{"formula": "C2 Mo2 N3 Ru3", "sg": "R3m, rhombohedral", "case": "external pressure of 16 GPa", "xc": "PBEsol", "mean atomic volume [Å³ per atom]": 9}
{"formula": "C₇H₉NO₂Se", "sg": "P1, triclinic", "case": "+1.2% [001] uniaxial strain", "xc": "rVV10", "remark": "doubtful: the cell isn't fully relaxed", "mean atomic volume [Å³ per atom]": 10}